Calculated properties

[GGA-PBE] enargite-type copper(I) tetrathiophosphate (remark: doubtful): calculated bandgap = 0.92 eV
[r2SCAN meta-GGA] Ti2Mo2CN (100) surface (Imm2), 4.2 Å film: electronic DOS in a window of about ±0.2 eV centered on the Fermi energy = 0.614 states/eV per atom
[r2SCAN meta-GGA] ScTlS2 (P6_3/mmc), point defect Hg_Tl, 1 in 8: lattice parameter a = 3.780 angstrom, length of lattice vector c = 14.93 angstrom, average nearest-neighbor distance at the 6-coordinate dopant site = 3.192 angstrom, per-atom volume change ΔV/V_0 = -0.446 %
[DFT-LDA] CdZnSSe (Pmc2_1) (remark: doubtful: it includes the strain energy of another functional's geometry): formation energy from the elements = -0.62 eV/atom
[PW91] ScIn2Al2GaN6 (Cm): m_h* (harmonic average over directions) = 0.976 mₑ
[PBE+rVV10L] TiSn3S4Te2Se2 (Cm): electronic DOS in a window of about ±0.4 eV centered on the Fermi energy = 0.298 states/eV per atom
[PBE+D3(BJ)] boron subphosphide (0001) surface (R-3m), 7.9 Å film (remark: doubtful: it includes the strain energy of another functional's geometry): surface formation energy = 3.25 J/m²
[GGA-PBE] gamma-MoC (P-6m2): formation energy from the elements = -0.19 eV/atom; vs experimental value: formation enthalpy = -8.4 kJ/mol (simple hexagonal, 298 K)